Formula & Symmetry & Method & Result & lab value \\
\hline
anti-ThCr2Si2-type BiLa$_2$O$_2$ & - & r2SCAN+rVV10 & density 7.39 g/cc; decomposition energy (negative if stable) -104 meV/atom; atomisation energy per atom 6.30 eV/atom; DOS at the Fermi level 0.15 per eV per atom & - \\
HfTa4C4 & I4/m & r2SCAN & density 14.03 g/cc; decomposition energy (negative if stable) 59 meV/atom; atomisation energy per atom 8.38 eV/atom; DOS at the Fermi level 0.42 per eV per atom & - \\
ScDyS$_3$ & Pnma & r2SCANh & density 4.76 g/cc; decomposition energy (negative if stable) 3 meV/atom & - \\
MoSi2 & P6222 & r2SCAN & density 6.31 g/cc; atomisation energy per atom 5.44 eV/atom; DOS at the Fermi level 0.029 per eV per atom & MoSi2 (I4/mmm): density = 6.3 g/cm³ (theoretical (full) density) \\
NaSr2Y2AsS4 & C2/m & r2SCAN & density 3.83 g/cc; decomposition energy (negative if stable) 70 meV/atom; atomisation energy per atom 4.90 eV/atom & - \\
Rh$_2$CuAgO$_4$ & P$\bar{6}$m2 & r2SCAN+U & density 7.48 g/cc; decomposition energy (negative if stable) 0 meV/atom & - \\
CdNi & P4/mmm & r2SCAN & density 9.70 g/cc; decomposition energy (negative if stable) 98 meV/atom; atomisation energy per atom 2.78 eV/atom; DOS at the Fermi level 0.36 per eV per atom & - \\
Pt$_7$I$_8$Br$_6$ & Pnnm & r2SCAN & density 6.29 g/cc; decomposition energy (negative if stable) 50 meV/atom; atomisation energy per atom 2.97 eV/atom & - \\
Au4Be3 & I-43d & r2SCAN & density 13.75 g/cc; decomposition energy (negative if stable) 163 meV/atom; atomisation energy per atom 3.55 eV/atom; DOS at the Fermi level 0.30 per eV per atom & - \\
Mn$_3$K & P6$_3$/mmc & r2SCAN & density 2.95 g/cc; decomposition energy (negative if stable) 583 meV/atom; atomisation energy per atom 2.05 eV/atom; DOS at the Fermi level 0.64 per eV per atom & - \\
CsSbO$_3$ & R$\bar{3}$ & r2SCAN & density 5.04 g/cc; decomposition energy (negative if stable) -10 meV/atom; atomisation energy per atom 4.03 eV/atom & - \\
SnCs$_2$Br$_2$F$_2$ & Pnma & r2SCAN+rVV10 & density 4.40 g/cc; decomposition energy (negative if stable) 22 meV/atom; atomisation energy per atom 3.60 eV/atom & - \\
Ga$_2$AsTe & P$\bar{3}$m1 & r2SCAN+rVV10 & density 5.36 g/cc; decomposition energy (negative if stable) 35 meV/atom; atomisation energy per atom 3.30 eV/atom & - \\
Pt$_{10}$Bi$_7$O$_{24}$ & P1 & PBEsol & density 11.85 g/cc; decomposition energy (negative if stable) 46 meV/atom; DOS at the Fermi level 0.38 per eV per atom & - \\
Y$_3$C & Immm & rev-vdW-DF2 & density 4.63 g/cc; decomposition energy (negative if stable) 57 meV/atom; DOS at the Fermi level 1.39 per eV per atom & - \\
IrMnP$_8$ & P$\bar{1}$ & r2SCAN & density 5.48 g/cc; atomisation energy per atom 4.15 eV/atom & - \\
Ti$_3$Sb & Pm$\bar{3}$n & PBEsol & density 6.45 g/cc; decomposition energy (negative if stable) -35 meV/atom; DOS at the Fermi level 1.75 per eV per atom & - \\
Mg$_6$Li$_8$Rb$_5$H$_8$F$_{17}$ & Cmmm & r2SCAN+rVV10 & density 3.23 g/cc; decomposition energy (negative if stable) 21 meV/atom; atomisation energy per atom 3.87 eV/atom & - \\
GaNi$_{14}$As & P4/mmm & r2SCAN & density 9.25 g/cc; decomposition energy (negative if stable) 45 meV/atom; atomisation energy per atom 4.51 eV/atom; DOS at the Fermi level 1.18 per eV per atom & - \\
Ag3TeSe2 & Imm2 & PBEsol & density 6.92 g/cc; decomposition energy (negative if stable) 96 meV/atom; DOS at the Fermi level 0.58 per eV per atom & - \\
Nb$_2$SnO$_6$ & Pbcn & r2SCAN & density 5.58 g/cc; decomposition energy (negative if stable) 65 meV/atom; atomisation energy per atom 6.21 eV/atom & - \\
WSc$_2$B$_6$ & R$\bar{3}$m & r2SCAN & density 6.75 g/cc; decomposition energy (negative if stable) -104 meV/atom; atomisation energy per atom 6.75 eV/atom; DOS at the Fermi level 0.08 per eV per atom & - \\
Ni$_7$GeO$_{12}$ & P1 & r2SCAN+U & density 6.08 g/cc; decomposition energy (negative if stable) 48 meV/atom & - \\
CaC & Immm & r2SCAN & density 2.48 g/cc; decomposition energy (negative if stable) 154 meV/atom; atomisation energy per atom 4.93 eV/atom; DOS at the Fermi level 0.59 per eV per atom & - \\